Simulation summary

When HgIn₄P₄Se [#160] is calculated with PET-OMat-S (machine-learned potential), the bulk modulus is 55 GPa.

We ran MACE-MPA-0 (machine-learned potential) on Mn₃Fe₂Ni₂ [#44] and found that its bulk modulus is 110 GPa.

When EuCoZn₃ [#221] is calculated with SevenNet-l3i5 (machine-learned potential), the bulk modulus is 59 GPa.

We ran AM05 on copper(I) tetrabromoaluminate [#82] and found that its bulk modulus is 8 GPa.